Calculated properties

Formula	Symmetry	System	Functional	Remark	Result
Li2PbO3	C2/c, no. 15	(010) surface, t_film = 9.3 Å	HSE	-	IP 6.47 eV
Al8C2S5O3	P1, no. 1	-	MACE-MPA-0 (machine-learned potential)	-	Debye temperature from elastic wave velocities 519.1 K
BaRh2Zn2	I4/mmm, no. 139	neutral Ba vacancy (V(Ba)), 25-atom supercell	HSE	-	electronic DOS in a window of about ±0.4 eV centered on the Fermi energy 0.333 states/eV per atom
WPd12In3	P4/mmm	-	rMS-RPBEl	-	electronic DOS in a window of about ±0.4 eV centered on the Fermi energy 0.532 states/eV per atom
ZnN2O6	Pa-3, no. 205	Si on the N site (Si(N)), 1 out of 8	r²SCAN	-	total magnetic moment per cell 1 μB; maximum site-projected spin moment 0.157 μB
Sr3As2P	P-62m, no. 189	-	HSE	-	calculated bandgap energy 0.73 eV
RuSn2	I4/mcm	-	LDA	-	electronic DOS in a window of about ±0.4 eV centered on the Fermi energy 0.663 states/eV per atom
TiW7	P4/mmm	V substituting for Ti, 1 in 4	GAM	doubtful: it includes the strain energy of another functional's geometry	ΔE_sub -0.08 eV
Ba2CaFeSe6	C2/m, no. 12	-	GGA-PBEsol	-	magnetic moment 0.38 Bohr magnetons per atom
SrRuSn3	I4mm, no. 107	Pb on the Sn site (Pb(Sn)) (6-fold site), 1 out of 15	r²SCAN+rVV10+SOC	doubtful: it includes the strain energy of another functional's geometry	ΔE_sub 0.41 eV
MgZn2	C2/c, no. 15	-	LDA	-	electronic DOS in a window of about ±0.2 eV centered on the Fermi energy 0.262 states/eV per atom
TaW4S8Se2	Cm	-	r²SCAN+D3(BJ)	-	calculated bandgap energy 0.00 eV
La2YNi	Pnma, no. 62	(001) surface, t_film = 9.4 Å	r²SCAN	-	electron work function 3.00 eV
YSc2GaO	Cmcm, no. 63	-	r²SCAN	-	mass density 4.853 g/cm^3; mean nearest-neighbor separation 2.425 Å; unit-cell edge length a 3.452 Å; b 11.44 Å; c-axis lattice parameter 9.167 Å; mean interatomic distance between yttrium and its 2 nearest neighbouring atoms 2.357 Å
CaPtP	P2_13, no. 198	(110) surface, t_film = 8.7 Å	GGA-PBEsol	-	surface energy 1.04 J m⁻²
ordered InTe0.25Se0.5S0.25	Pm, no. 6	Ge on the In site (Ge(In)) (site 4 of 8), 1 out of 16	LDA	doubtful: it includes the strain energy of another functional's geometry	ΔE_sub 1.44 eV
LaCo2Pt2Si	Cmmm, no. 65	-	r²SCAN	-	electronic DOS in a window of about ±0.4 eV centered on the Fermi energy 0.750 states/eV per atom; spin polarization near EF -48.54 %; maximum site-projected spin moment 1.330 μB
Ga5AlN5As	P3, no. 143	In on the Ga site (In(Ga)) (site 3 of 3), In doping level: 20%	TASK	-	50th-percentile optical transition energy 7.415 eV
YSc2N3	P21/m	-	HSE	-	calculated bandgap energy 0.96 eV
Cu2GeTe3	Cc, no. 9	-	HISS	-	electronic DOS in a window of about ±0.4 eV centered on the Fermi energy 0.032 states/eV per atom
W2AgCuAl8	P312, no. 149	Zr on the W site (Zr(W)) (next to 9 Al and 3 Cu), 1 out of 6	GGA-PBEsol	-	ΔE_sub -0.61 eV
Cd2Hg4SeS5	P1, no. 1	-	SOGGA11	-	volume 29.1 Å^3/atom
NbWMo2Te8	P-6m2, no. 187	Sb on the Te site (Sb(Te)) (site 4 of 4), 1 out of 32	rVV10	doubtful: the cells may differ in a second way, such as a distortion that only some of them made, so their differences needn't come from the stated change	electronic DOS in a window of about ±0.4 eV centered on the Fermi energy 0.433 states/eV per atom
TiV2C2	-	(11-20) film, about 7 Å thick (on the ordered crystal's own axes)	GGA-PBEsol	-	unit-cell edge length a 5.088 Å; b 7.132 Å; mean nearest-neighbor separation 1.958 Å; distance between the outermost atomic planes 5.883 Å